First-principles data

When the germanium–zirconium complex (Ge_Al–Zr_Al) in α-aluminum(III) oxide (charge 0, atom: O with 2 Al at 1.78 Å and 1 Zr at 2.05 Å, 2.0 Å from the defect) is calculated with r2SCAN ΔSCF (remark: such values missed their lab check), the O 1s core-level shift relative to the perfect crystal is -1.02 eV, the initial-state contribution to the O 1s core-level shift relative to the perfect crystal is -0.61 eV and the final-state relaxation contribution to the O 1s BE shift from the perfect-lattice value is -0.41 eV.
When an O atom (bonded to 5 Al at 1.97 to 2.13 Å; 4.7 Å into the amorphous Al2O3 from the electrode's outer plane) in a stack of amorphous Al2O3 between Pt(111) electrodes is calculated with PBEsol ΔSCF on r2SCAN geometries (remark: atoms' shifts narrowly missed their lab check; one small model of the interface; the shift's zero is unsure by a few tenths of an eV), the E_B − ⟨E_B⟩ for O 1s (average taken in amorphous Al2O3, 3–5.5 Å from the metal) is 0.29 eV, the O 1s BE shift excluding final-state screening, referenced to the mean line of the amorphous Al2O3 region 3 to 5.5 Å from the metal is 0.65 eV and the final-state part of the O 1s CLS (vs. a-Al2O3 mean, 3–5.5 Å from the metal) is -0.36 eV.
We ran r2SCAN ΔSCF on an O atom (of a hydroxyl; neighbours Ga at 1.91 Å (which has 4 O), Zn at 1.96 Å (3 O), Zn at 2.18 Å (5 O); H at 1.008 Å; 1.01 Å from the defect) at an O vacancy holding two H (charge +2; as one H on metal and a hydroxyl; the missing O was bonded to 1 Ga and 3 Zn; nearest metals Zn at 1.7 Å, Zn at 2.0 Å, Zn at 2.9 Å, Ga at 3.0 Å and Zn at 3.1 Å) in amorphous ternary oxide containing gallium and zinc in a mole ratio of 1 to 2 (remark: a learned potential made the glass; includes a lasting rearrangement of the glass; without the cell's charged background, about 0.2 eV higher per unit of positive charge) and found that its O 1s BE shift vs. mean O BE of the defect-free film is 1.37 eV.
We ran PBEsol ΔSCF on HSE06 geometries on an O atom (bonded to 1 H at 0.97 Å and 3 Ga at 2.04 to 2.17 Å; bonded to the added H; 0.7 Å into the β-Ga2O3 from the interface) at interstitial H (charge +1; 0.1 Å into the amorphous Al2O3 from the interface) in a stack of a-Al2O3/β-Ga2O3(-201) (remark: atoms' shifts narrowly missed their lab check; one small model of the interface; the glass has partly ordered) and found that its O 1s binding energy shift with respect to the same atom without the defect is 2.40 eV, its initial-state O 1s binding energy shift relative to the same atom in the defect-free structure is 2.00 eV and its final-state contribution to the O 1s core-level shift relative to the same atom without the defect is 0.40 eV.
When an O atom (neighbours Ga at 1.86 Å (which has 5 O), Zn at 1.88 Å (3 O), In at 2.05 Å (5 O); 3.65 Å from the defect) at an O vacancy holding one H (charge +1; as H on metal; the missing O was bonded to 1 Ga and 3 Zn; nearest metals Ga at 1.8 Å, Zn at 2.1 Å, Zn at 2.4 Å, Zn at 2.5 Å and In at 3.2 Å) in amorphous mixed oxide of indium, gallium and zinc in the atomic proportions 3:2:1 is calculated with r2SCAN ΔSCF (remark: not checked against measurements; a learned potential made the glass; without the cell's charged background, about 0.2 eV higher per unit of positive charge), the O 1s BE shift vs. mean O BE of the defect-free film is 0.47 eV.
We ran r2SCAN ΔSCF on an O atom (neighbours Zn at 1.97 Å (which has 4 O), In at 2.23 Å (5 O), In at 2.27 Å (5 O), In at 2.33 Å (6 O); 2.8 Å from the defect) at interstitial H (charge -1; as H on metal; nearest metals In at 1.7 Å, In at 1.8 Å, In at 2.7 Å, Zn at 3.4 Å and Zn at 3.6 Å) in amorphous In-Zn oxide (In:Zn = 5:1) (remark: not checked against measurements; a learned potential made the glass; usually not the lowest form at this charge; without the cell's charged background, about 0.2 eV higher per unit of positive charge) and found that its O 1s BE shift vs. mean O BE of the defect-free film is -0.44 eV.
We ran HSE06 ΔSCF on an O atom (bonded to 1 Si at 1.60 Å and 1 Al at 1.67 Å with an angle of 140°; bonded to the added Al; 3.7 Å into the amorphous SiO2 from the interface) at a Si dangling bond (backed by three O) with Al in place of the Si (charge 0; 3.2 Å into the amorphous SiO2 from the interface) in a stack of SiO2-on-silicon system with (001) substrate orientation (remark: atoms' shifts narrowly missed their lab check; one small model of the interface) and found that its O 1s core-level shift with respect to the mean binding energy in the interior of a-SiO2 without the defect is -0.51 eV.
We ran PBEsol ΔSCF on r2SCAN geometries on the aluminum–zirconium complex (Al_Y–Zr_Y) in cubic yttrium sesquioxide [No. 206] (charge -1, on the Y site with 6 O at 2.25 to 2.33 Å, atom: O with 1 Al at 1.86 Å, 1 Zr at 2.23 Å and 2 Y at 2.34 to 2.45 Å, 1.9 Å from the defect) (remark: such values missed their lab check) and found that its O 1s core-level shift relative to the perfect crystal is 0.11 eV.
When an O atom (of a hydroxyl; neighbours Ga at 1.83 Å (which has 4 O), In at 2.19 Å (6 O); H at 0.973 Å; 0.97 Å from the defect) at interstitial H (charge -1; as a hydroxyl; nearest metals Ga at 2.3 Å, In at 2.6 Å, In at 2.8 Å, In at 2.8 Å and Ga at 3.0 Å) in amorphous mixed oxide of indium, gallium and zinc in the atomic proportions 3:1:2 is calculated with LAK ΔSCF on r2SCAN geometries (remark: a learned potential made the glass; it may ionize in a larger cell; metals trap two of the electrons, and in HSE06 such forms are almost never as stable as charge +1; without the cell's charged background, about 0.2 eV higher per unit of positive charge), the O 1s BE shift vs. mean O BE of the defect-free film is 1.64 eV.
We ran HSE06 ΔSCF on r2SCAN geometries on the fluorine–lithium complex (F_O–Li_Mg) in magnesium monoxide (MgO) (charge 0, atom: O with 1 Li at 2.00 Å and 5 Mg at 2.04 to 2.08 Å, 2.0 Å from the defect) (remark: such values missed their lab check) and found that its O 1s core-level shift relative to the perfect crystal is -0.33 eV.
We ran PBEsol ΔSCF on r2SCAN+rVV10 geometries on an O atom (bonded to C, and to Ru of the surface; accepting an H bond from O) of intact adsorbed 2,2,6,6-tetramethyl-3,5-heptanedione (enol) on Ru(0001), with a quarter layer of O in hcp hollows (2×2) (coverage 0.57 per nm²) (remark: not checked against measurements) and found that its core-level O 1s binding-energy shift (relative to O bonded to C in gaseous Hthd, after adding the adsorbate-free surface's work function) is -0.48 eV.
When an O atom (in C3NiO3; bonded to C; O-C 1.16 Å; one of 2 alike) of the adsorbed product of the step Ni(CO)4 → Ni(CO)3* + CO* on bare Pt(111) (coverage 0.94 per nm²) is calculated with r2SCAN ΔSCF on r2SCAN+rVV10 geometries (remark: not checked against measurements; the program warned about the relaxation's electronic state; the product may have lower forms), the BE(O 1s) + Φ(adsorbate-free surface) − BE(O 1s, O bonded to C in Ni(CO)4 gas) is -3.10 eV, the O 1s BE shift, initial-state part (adsorbate-free surface WF added, reference: O bonded to C in gas-phase Ni(CO)4) is -0.12 eV and the electronic relaxation part of the work-function-corrected oxygen 1s XPS shift vs. O attached to C in Ni(CO)4 vapour (Φ of the adsorbate-free surface added) is -2.98 eV.
We ran LAK ΔSCF on r2SCAN geometries on an O atom (neighbours Ga at 1.85 Å (which has 5 O), Ga at 1.91 Å (3 O), In at 2.12 Å (6 O); 2.61 Å from the defect) at an O vacancy holding one H (charge -1; as H on metal; the missing O was bonded to 2 Ga; nearest metals Ga at 1.4 Å, Ga at 1.7 Å, Ga at 2.6 Å, In at 2.9 Å and In at 3.5 Å) in amorphous ternary oxide containing indium and gallium in a mole ratio of 1 to 2 (remark: not checked against measurements; a learned potential made the glass; metals trap two of the electrons, and in HSE06 such forms are almost never as stable as charge +1; without the cell's charged background, about 0.2 eV higher per unit of positive charge) and found that its O 1s BE shift vs. mean O BE of the defect-free film is -0.47 eV.
We ran HSE06 ΔSCF on an O atom (bonded to 3 Hf at 2.07 to 2.20 Å and 1 In at 2.45 Å; 2.5 Å from the defect's centre; 0.6 Å into the amorphous HfO2 from the interface) at an O vacancy (charge 0; 2.0 Å into the amorphous HfO2 from the interface) in a stack of amorphous HfO2 on amorphous InGa3Zn2O8 (remark: atoms' shifts narrowly missed their lab check; one small model of the interface; this charge may be bound only by the small cell) and found that its O 1s core-level shift with respect to the mean binding energy in the interior of a-HfO2 without the defect is 0.65 eV.
We ran HSE06 ΔSCF on r2SCAN+rVV10 geometries on an O atom (in C9H21O3Ti; bonded to C and Ti, and to Zn of the surface) of the adsorbed product of the step O-H* + Ti(OiPr)4 → O-Ti(OiPr)3* + iPrOH on hydroxylated wurtzite ZnO(0001), with 5.6 bridging OH per nm² (coverage 0.92 per nm²) (remark: not checked against measurements; the slab has an unscreened polarization field; the product may have lower forms) and found that its O 1s CLS relative to the O bonded to C and Ti in gas-phase titanium(IV) isopropoxide, Ti(OiPr)4 is -2.24 eV.
We ran PBEsol ΔSCF on r2SCAN geometries on an O atom (bonded to 3 Hf at 2.09 to 2.16 Å and 1 Ti at 2.32 Å; bonded to the added Ti; 4.3 Å into the monoclinic HfO2(010) from the electrode's outer plane) at Ti on Hf's site (3.2 Å into the monoclinic HfO2(010) from the electrode's outer plane) in a stack of sandwich of m-phase HfO2(010) between molybdenum (110) slabs (oxygen content raised by 5.6 atoms per nm²) (remark: atoms' shifts narrowly missed their lab check; one small model of the interface; the shift's zero is unsure by a few tenths of an eV) and found that its O 1s core-level shift relative to the mean binding energy 3 to 5.5 Å from the metal in defect-free monoclinic HfO2(010) is -0.19 eV, its initial-state contribution to the O 1s core-level shift relative to the average line 3 to 5.5 Å from the metal in defect-free monoclinic HfO2(010) is -0.08 eV and its final-state part of the O 1s CLS vs. the mean line in pristine m-HfO2(010) at 3–5.5 Å from the metal is -0.11 eV.